{"compound": "WNbO4", "space_group": "Cmmm", "system": "(010) face, 7.0-Å-thick slab", "method": "DFT-PBEsol", "average nearest-neighbor distance [Å]": 1.946, "slab thickness d between the centres of the outermost atoms [Å]": 6.864, "shortest nearest-neighbor distance [Å]": 1.887}
{"compound": "Ti4NbN5", "space_group": "Immm", "system": "(001) surface, 22.8 Å film", "method": "DFT-PBE", "average nearest-neighbor distance [Å]": 2.091, "slab thickness d between the centres of the outermost atoms [Å]": 21.19, "shortest nearest-neighbor distance [Å]": 1.964}
{"compound": "SnGeSeTe", "space_group": "Pm", "system": "isolated sheet, 1 layer thick", "method": "rev-vdW-DF2", "average nearest-neighbor distance [Å]": 2.729, "thickness d from the bottommost to the topmost atom [Å]": 8.735, "lattice parameter a [Å]": 4.198, "lattice parameter b [Å]": 4.594}
{"compound": "K4NaCl5", "space_group": "Immm", "system": "(010) surface, 9.2 Å film", "method": "DFT-PBEsol", "average nearest-neighbor distance [Å]": 3.005, "slab thickness d between the centres of the outermost atoms [Å]": 6.255, "shortest nearest-neighbor distance [Å]": 2.822}
{"compound": "Y2O3", "space_group": "R-3c", "system": "(0001) face, 10.0-Å-thick slab", "method": "DFT-PBEsol", "average nearest-neighbor distance [Å]": 2.157, "slab thickness d between the centres of the outermost atoms [Å]": 8.562, "shortest nearest-neighbor distance [Å]": 2.055}
{"compound": "Na", "space_group": "P63/mmc", "system": "(0001) surface, 9.3 Å film", "method": "DFT-PBEsol", "remark": "doubtful", "average nearest-neighbor distance [Å]": 3.657, "shortest nearest-neighbor distance [Å]": 3.657}
{"compound": "α-quartz GeO2", "space_group": "P3_221", "system": "(0001) face, 9.5-Å-thick slab", "method": "DFT-PBEsol", "average nearest-neighbor distance [Å]": 1.742, "slab thickness d between the centres of the outermost atoms [Å]": 7.088, "shortest nearest-neighbor distance [Å]": 1.734}
{"compound": "GaAlP2", "space_group": "P3m1", "system": "(11-20) face, 7.8-Å-thick slab", "method": "DFT-PBE", "average nearest-neighbor distance [Å]": 2.339, "slab thickness d between the centres of the outermost atoms [Å]": 6.190, "shortest nearest-neighbor distance [Å]": 2.313}